Crystal  System  Functional  Remark  Result
methylated amorphous SiO2 (a model of SiOCH), with 2.8 Si-CH3 and 1.4 OH per nm², carrying the product of O-H* + CoCp(CO)2 → O-Co(CO)2* + CpH  H2 adsorbed, lateral cell area: 1.45 nm²  r2SCAN+rVV10  one patch of a glass that a learned potential made; the slab may have a lower form  shortest distance from the molecule's H to the surface's Co 1.70 Å; maximum H–H bond extension Δr/r0 in the molecule on adsorption 7 %; net molecular charge in the adsorbed state (Bader partitioning) 0.05 e
bare W(110)  HfCl4 adsorbed on a full inhibitor layer of pinacolborane (bound by HBpin → BC6H12O2* + ½ H2; 2.7 per nm²), less one molecule per cell,, 1.48 nm² cell  r2SCAN+rVV10  the inhibitors move aside, over an unknown barrier  shortest distance from the molecule's Cl to the surface's W 2.49 Å; shortest distance from the molecule's Hf to the surface's W 2.68 Å; height of the precursor Hf atom above the topmost heavy atom of the undisturbed layer -3.0 Å; net molecular charge in the adsorbed state (Bader partitioning) -0.79 e
OH-terminated amorphous HfO2 (6.7 OH nm⁻²)  reaction O-H* + HfCp(OMe)3 → O-Hf(OMe)3* + CpH (HfCp(OMe)3 = (cyclopentadienyl)trimethoxohafnium) at a full inhibitor layer of (dimethylamino)trimethylsilane (bound by SiMe3(NMe2) + H* → SiC3H9* + C2H7N; 2.5 per nm²), less one molecule per cell,, lateral cell area: 1.19 nm²  optB88-vdW//r2SCAN+rVV10  not checked against measurements; one patch of a glass that a learned potential made  transition-state energy referenced to the reactants at infinite separation -0.76 eV; energy barrier with respect to the adsorbed state 0.89 eV; change in transition-state energy due to the inhibitor (inhibited − uninhibited, most favorable site on each) 0.88 eV; reaction energy to the adsorbed products, relative to the separated reactants -2.38 eV; energy of the separated products relative to the separated reactants -1.74 eV
clean Ir(111) surface  MoO2Cl2 adsorbed on a full inhibitor layer of (dimethylamino)trimethylsilane (bound by SiMe3(NMe2) → SiC5H14N* + ½ H2; 1.9 per nm²), less one molecule per cell,, lateral cell area: 1.59 nm²  rev-vdW-DF2//r2SCAN+rVV10  not checked against measurements  molecular adsorption energy (negative if bound) -2.04 eV
bare Cu(111)  reaction [C6H6N]* + Ru(dmpd)2 → dmpd* + [C6H6N]Ru(dmpd) (Ru(dmpd)2 = bis(2,4-dimethylpentadienyl)ruthenium) at a full inhibitor layer of aniline (bound by aniline → C6H6N* + ½ H2; 5.4 per nm²), less one molecule per cell,, 1.48 nm² cell  r2SCAN+rVV10  not checked against measurements; a surface atom is drawn up, over an unknown barrier  energy of the separated products relative to the separated reactants 3.79 eV
amorphous RuO2 film on Ru(0001) bearing 3.8 OH/nm² (model of the native oxide on Ru)  H2 adsorbed on a full inhibitor layer of aniline (bound by aniline + OH* → C6H6N* + H2O; 3.8 per nm²), A = 1.57 nm², P = 10 Pa  transition-state theory on optB88-vdW//r2SCAN+rVV10  r2SCAN+rVV10 missed its lab check on layers' densities and losses; its electronic state is in doubt; one patch of a glass that a learned potential made  log10 of the equilibrium fractional coverage by the intact molecule at 250 °C, ignoring reactions -8.3
clean Ru(0001) surface  bis(cyclopentadienyl)dimethylhafnium adsorbed on a full inhibitor layer of acetylacetone (enol) (bound by Hacac → C5H7O2* + ½ H2; 2.5 per nm²), A = 1.57 nm², P = 10 Pa  transition-state theory on rev-vdW-DF2//r2SCAN+rVV10  not checked against measurements; with estimated vibrations  log10 of the equilibrium fractional coverage by the intact molecule at 250 °C, ignoring reactions -7.0
clean (100) surface of TiN  reaction SiMe2(nOct)(NMe2) → C12H28NSi* + H* (by C-H scission, on the surface's metal atoms; SiMe2(nOct)(NMe2) = (dimethylamino)dimethyl(octyl)silane), lateral cell area: 1.78 nm²  r2SCAN+rVV10  crowded by its periodic images  Bader charge of the reacting Ti atom at the transition state 1.82 e; Bader charge of the reacting C atom at the transition state 0.07 e; Bader charge of the reacting H atom at the transition state -0.23 e
Si(110):H with one Si–H bond per top-layer atom  reaction Si-H* + Ru(tmm)(CO)3 → Si-Ru(CO)3(tmm·H)* (Ru(tmm)(CO)3 = tricarbonyl(trimethylenemethane)ruthenium), lateral cell area: 1.25 nm²  ωB97M-V//r2SCAN+rVV10  r2SCAN+rVV10 missed its lab check on barriers; from a constrained structure, not a true saddle  energy barrier with respect to the adsorbed state 2.09 eV; transition-state energy referenced to the reactants at infinite separation 1.65 eV
H-passivated Ge(100)-2×1 with each dimer atom bonded to one H  reaction Ge-H* + B2H6 → Ge-B2H5* + H2, lateral cell area: 1.28 nm²  ωB97M-V//r2SCAN+rVV10 with a CCSD(T) cluster correction  not checked against measurements; other bonds change too  reaction energy to the adsorbed products, relative to the separated reactants -0.17 eV; energy of the separated products relative to the separated reactants -0.11 eV; desorption energy E_des of the gas-phase product 0.06 eV